Compound	Symmetry	Case	Theory	Remark	Surface energy [J/m²]
orthorhombic PtAu(100) surface	No. 65	8.3 Å film	LDA	-	2.52
Ir5RhAl6	Cmmm	(010) surface, 6.3 Å film	r2SCAN+SOC	-	2.12
hexagonal elemental mercury (Hg)	No. 194	(0001) surface, 13.3 Å film	HISS	doubtful: it includes the strain energy of another functional's geometry	0.25
monoclinic Cd4ZnS3Se2(010) surface	No. 8	8.2 Å film	Stillinger-Weber (force field)	-	0.88
MgAgCu2	I4/mmm	(100) surface, 9.6 Å film	PET-MAD-S 1.6 (machine-learned potential)	-	1.23
tetragonal CaY2Cu(110) surface	No. 123	12.4 Å film	OFR2	doubtful: it includes the strain energy of another functional's geometry	0.82
AlB2-type BaGa2	P6/mmm	(11-20) surface, 13.1 Å film	PET-OMAD-S (machine-learned potential)	-	0.70
hexagonal TaAgS2(10-10) surface	No. 194	14.2 Å film	GGA-PBEsol	-	1.12
hexagonal Ca3Bi2Sb(10-10) surface	No. 193	14.3 Å film	r²SCAN	doubtful	0.57
cubic RuPtZnAl(110) surface	No. 216	17.0 Å film	r2SCAN+SOC	-	2.10
tetragonal Pt2NiCu3(001) surface	No. 141	11.0 Å film	r²SCAN	-	1.91
tetragonal PdCuSn(001) surface	No. 139	6.8 Å film	GGA-PBEsol	-	0.84
tetragonal ZrNbMn2(110) surface	No. 123	4.3 Å film	LDA	doubtful: it includes the strain energy of another functional's geometry	2.56
orthorhombic UReB4(010) surface	No. 65	9.3 Å film	HSE	doubtful: it includes the strain energy of another functional's geometry	2.94
orthorhombic Pd3S(100) surface	No. 63	14.6 Å film	PET-OMAD-S (machine-learned potential)	-	1.46
tetragonal CaMgSi2P4(100) surface	No. 82	6.3 Å film	optB88-vdW	doubtful: it includes the strain energy of another functional's geometry	1.00
tetragonal Cs2TlVSe4(100) surface	No. 121	12.7 Å film	HSE	-	0.14
hexagonal TiNbSi(10-10) surface	No. 189	17.6 Å film	LDA	doubtful: it includes the strain energy of another functional's geometry	2.78
tetragonal strontium iron rhenium oxide (Sr2FeReO6)	No. 87	(100) surface, 8.3 Å film	r²SCAN	doubtful	1.27
tetragonal silver tetraiodomercurate(II) (Ag2HgI4)	No. 121	(101) surface, 11.3 Å film	LDA	doubtful: it includes the strain energy of another functional's geometry	0.16
tetragonal U2SbN2(101) surface	No. 139	7.3 Å film	GGA-PBEsol	-	1.45
tetragonal YVGe(100) surface	No. 129	9.6 Å film	r²SCAN	doubtful	1.65
tetragonal Ti2WRu(110) surface	No. 123	8.7 Å film	r²SCAN	-	2.81
tetragonal CsRb4Br5(100) surface	No. 139	9.8 Å film	HISS+SOC	doubtful: it includes the strain energy of another functional's geometry	0.19
tetragonal RuAl8(001) surface	No. 139	7.8 Å film	HSE12s	doubtful: it includes the strain energy of another functional's geometry	1.24
rhombohedral ZrV3C4(11-20) surface	No. 166	7.5 Å film	HSE	doubtful: it includes the strain energy of another functional's geometry	2.90
orthorhombic Ti5WGe2Si2(010) surface	No. 65	4.4 Å film	r2SCAN+SOC	doubtful: it includes the strain energy of another functional's geometry	1.26
tetragonal YZn2Ga2(100) surface	No. 129	4.1 Å film	SevenNet-0 (machine-learned potential)	-	0.90
Fe4Ni	R-3m	(10-11) surface, 8.4 Å film	MACE-MPA-0 (machine-learned potential)	-	2.29
orthorhombic CaGa2Al(001) surface	No. 62	5.6 Å film	SevenNet-0 (machine-learned potential)	-	0.60
rhombohedral Ti2NAs(11-20) surface	No. 160	9.4 Å film	LDA	doubtful: it includes the strain energy of another functional's geometry	2.28
rhombohedral CsCrTe2(11-20) surface	No. 166	4.1 Å film	r²SCAN	-	0.21